Computed values

Within DFT (r2SCAN), PdAl<sub>2</sub> (#225) is found to have a lattice constant a of 5.901 Å, a density of 5.185 g/cm³, a mean distance to the nearest neighbour of 2.555 Å and a shortest distance between two atoms of 2.555 Å.
Ga<sub>3</sub>PAs<sub>2</sub> (#25) was studied in DFT (PBEsol), where its lattice constant a equals 3.951 Å, its lattice constant b equals 11.85 Å and its lattice constant c equals 5.575 Å.